Simulation summary

AgScSnSe3 (Pnma) was studied in r²SCAN+rVV10, where its E_form equals -0.94 eV per atom.
stillwellite-type strontium boroarsenate was studied in r²SCAN, where its average Bader volume of Sr equals 16.7 Å³, its average Bader volume of B equals 1.2 Å³, its average Bader volume of As equals 7.8 Å³ and its average Bader volume of O equals 14.8 Å³.
KSr(NH2)3 (P21/c) was studied in r²SCAN, where its effective electron mass at 8° to the ab-plane normal equals 0.41 m_e, its electron effective mass at 8° from the a axis equals 0.51 m_e and its electron effective mass along b equals 0.52 m_e.
Cs2KVF6 (R-3m) was studied in HSE, where its calculated band gap equals 3.68 eV.
Within r²SCAN, ytterbium rhodium silicide (I4/mmm) is found to have an electric field gradient V_zz at Rh of -0.50 ×10²¹ V/m², a η_Q(Rh) of 0.00, an electric field gradient V_zz at Si of 0.70 ×10²¹ V/m² and a η_Q(Si) of 0.00.
Within r²SCAN+rVV10, Cs6O(AsO4)Br (F-43m) is found to have a VB1–VB2 splitting of 0.00 eV.
AgTeO2F (P21/m) was studied in r²SCAN+rVV10, where its mass density equals 6.09 g cm⁻³.
Fr2BiF6 (P-3m1) was studied in r²SCAN shifted to the HSE06 gap, where its ordinary refractive index at 589 nm equals 1.67 and its RI at 589 nm (along c) equals 1.65.
Nb2F13 (P-1) was studied in HSE, where its calculated band gap equals 3.04 eV.
manganese hexacyanoosmate(II) (P-31m) was studied in r²SCAN, where its pressure coefficient of the band gap dE_g/dP equals -51.8 meV/GPa, its calculated hydrostatic deformation potential of the gap (dE_g/dlnV) equals 3.43 eV, its calculated slope of the minimum direct gap vs. ln(V/V_0) equals 3.74 eV, its slope of ln(magnetic moment) vs. ln(volume) equals 0.14 and its bulk modulus equals 66.2 GPa.
Y2Mg3Ni2 (Cmmm) was studied in r²SCAN, where its elastic constant C11 equals 78.0 GPa, its elastic constant C12 equals 44.5 GPa, its elastic constant C13 equals 54.0 GPa, its elastic constant C22 equals 80.9 GPa, its elastic constant C23 equals 33.0 GPa and its elastic constant C33 equals 80.2 GPa.
Within r²SCAN+rVV10, C8H14CaN4O8S2 (P-1) is found to have a 2p-projected electron count per C site in the occupied bands of 2.3, a carbon 2p band centre (filled states only, valence band top at zero) of -6.00 eV, a 2p-projected electron count per O site in the occupied bands of 4.9, an oxygen 2p band centre (filled states only, valence band top at zero) of -4.17 eV, a 2p-projected electron count per N site in the occupied bands of 3.7 and a nitrogen 2p band centre (filled states only, valence band top at zero) of -6.78 eV.
Within r²SCAN, Hf3ZrSi2 (Fmm2) is found to have a wavelength of the reflectance dip of 480 nm and a reflectance R(λ_dip) of 45 %.
Within r²SCAN, MgPd3 (I4/mmm) is found to have a density of states at the Fermi level of 0.49 per eV per atom.
MgGa5O8 (F-43m) was studied in r²SCAN, where its modulus of elasticity in shear equals 68.6 GPa, its E equals 183 GPa, its transverse contraction ratio equals 0.33, its mass density equals 5.58 g cm⁻³, its bulk modulus equals 182 GPa and its elastic anisotropy (universal index) equals 0.34.
KLiO (Cmce) was studied in r²SCAN, where its VB1–VB2 splitting equals 0.00 eV.